| Compound | Case | Functional | Remark | Result |
|---|---|---|---|---|
| 4H-SiC(0001) slab with the remaining surface sites capped by H atoms | reaction SiH3* + H* → SiH2* + H2(g) (elimination from an adsorbed fragment; the group's H leaves with the other site's H, and its Si atom bonds to that site) at two neighbouring top atoms (Si-SiH3 and Si-H), simulation box cross-sectional area: 0.98 nm2 | r²SCAN+rVV10 | its k-points omit Γ, so the gap may be too wide | highest occupied orbital energy E_HOMO of the unreacted slab (vacuum level at zero) -6.15 eV; pre-reaction slab LUMO (vs. vacuum) -3.02 eV; slab HOMO energy vs. vacuum after reaction (any gas-phase product removed) -6.07 eV |
| initially clean amorphous HfO2 with 10.0 O atoms per nm² replaced by S | reaction O(surface) + H2S(g) → S(surface) + H2O(g), periodic surface cell, 1.20 nm² in area | RPBE//r²SCAN+rVV10 | not checked against measurements; a rebuilt layer, which a real surface needn't reach; one patch of a glass that a learned potential made; the slab may be too thin | mean ΔE_rxn from zero up to this coverage 0.54 eV; coverage-averaged reaction energy, 7.5 nm⁻² → this coverage 0.86 eV |